Calculated properties

* tetragonal Ga<sub>2</sub>YLaO<sub>6</sub> (I4<sub>1</sub>/a): DFT-r2SCAN volumetric mass density 5.91 g/cc, ΔE vs. competing phases 18 meV per atom, cohesion energy 6.06 eV atom⁻¹
* NiO (P63/mmc): DFT-HSE06 ΔH<sub>f</sub> -1.4 eV atom⁻¹; vs expt.: NiO (Fm-3m): formation enthalpy -239.7 kJ/mol (298.15 K)
* orthorhombic RhGaFeCuO<sub>5</sub> (Cmc2<sub>1</sub>): r2SCAN+U+rVV10 spin-spiral energy gain over the lowest collinear state 0.0 meV per magnetic atom, angular deviation δθ from collinearity for the nearest twisted spin pair in the magnetic spiral 0.00 °, magnitude of the spin-spiral wave vector q 0 ° per nm
* monoclinic NiTi<sub>5</sub>N (C2/m): DFT-r2SCAN (remark: the magnetic order is undecided) net spin moment 0.0 Bohr magnetons per atom
* chalcopyrite MgSiN2 (I-42d): AFQMC on cohesion (against r2SCAN) ΔE<sub>coh</sub> (AFQMC − DFT) 0.00 eV atom⁻¹
* Mn5SiO12 (Cmmm), (310) surface: DFT-r2SCAN surface energy 1.4 J/m²
* monoclinic Ni<sub>2</sub>La<sub>5</sub>As (P2<sub>1</sub>/c): DFT-r2SCAN volume per atom 27 Å³ per atom
* monoclinic BeOsKH<sub>7</sub> (P2<sub>1</sub>): DFT-r2SCAN volumetric mass density 3.64 g/cc, ΔE vs. competing phases -67 meV per atom, cohesion energy 3.16 eV atom⁻¹
* Ir3Cu5 (P4132): DFT-r2SCAN volumetric mass density 14.61 g/cc, ΔE vs. competing phases 18 meV per atom, cohesion energy 5.09 eV atom⁻¹, electronic DOS g(E<sub>F</sub>) 0.46 per eV per atom
* monoclinic GeRu<sub>2</sub>O<sub>6</sub> (P2<sub>1</sub>/c): DFT-r2SCAN maximum local magnetic moment 0.90 μB, magnetization 0.00 T, modulus of the electron spin polarization P(E<sub>F</sub>) 0.00 %
* monoclinic N<sub>3</sub>S<sub>3</sub>Cl<sub>3</sub> (P2<sub>1</sub>/m): HSE06+D3 volume per atom 20 Å³ per atom
* WRu (Pmma): DFT-r2SCAN volume per atom 15 Å³ per atom
* orthorhombic FeMnLaS<sub>4</sub> (Imma): DFT-r2SCAN volumetric mass density 3.98 g/cc, cohesion energy 4.63 eV atom⁻¹
* Ba2WS5 (C2/m): DFT-r2SCAN ΔH<sub>f</sub> -1.4 eV atom⁻¹
* tetragonal Au<sub>2</sub>PtCs<sub>4</sub> (I-42d): DFT-HSE06 theoretical direct band gap 2.10 eV, theoretical band gap including spin-orbit coupling 1.73 eV
* orthorhombic AlMn<sub>4</sub>Ti<sub>4</sub> (Pmma): DFT-PBEsol net spin moment 0.3 Bohr magnetons per atom
* tetragonal CoFeLu<sub>2</sub>C<sub>2</sub> (P4<sub>2</sub>/mcm), double counting: fixed, bands: r2scan, kelvin: 600: r2SCAN+DMFT at 600 K with a fixed double counting, paramagnetic PM-state E<sub>gap</sub> (DMFT) 0.0 eV, largest long-lived local moment along one axis in paramagnetic DMFT 0.84 μB, maximum DMFT instantaneous local moment √⟨m_z²⟩ 1.83 μB
* tetragonal ZrCO<sub>4</sub> (I-42m): r2SCAN+rVV10 net spin moment 0.0 Bohr magnetons per atom
* orthorhombic Ta<sub>6</sub>ScGe (Cmcm): DFT-r2SCAN volumetric mass density 13.59 g/cc, ΔE vs. competing phases 36 meV per atom, cohesion energy 7.18 eV atom⁻¹, electronic DOS g(E<sub>F</sub>) 0.92 per eV per atom
* orthorhombic InMn<sub>2</sub>Cd<sub>2</sub>BiTe<sub>4</sub> (Imm2): DFT-HSE06 theoretical band gap 1.2 eV
* Ti2TaO6 (P-421m): r2SCAN+U ΔH<sub>f</sub> -3.3 eV atom⁻¹
* monoclinic CoCu<sub>2</sub>SbO<sub>5</sub> (C2): r2SCAN+U+rVV10 (remark: the magnetic order is undecided) maximum local magnetic moment 2.62 μB, magnetization 0.05 T, modulus of the electron spin polarization P(E<sub>F</sub>) 36 %, FM stabilisation energy against the most favourable competing order -13 meV per magnetic atom
* gadolinium gallium garnet (Ga<sub>5</sub>Gd<sub>3</sub>O<sub>12</sub>): DFT-HSE06 theoretical band gap 5.2 eV; vs expt.: band gap 5.7 eV (garnet, 298 K)
* PdGeO4 (P21/c): DFT-r2SCAN theoretical band gap 1.0 eV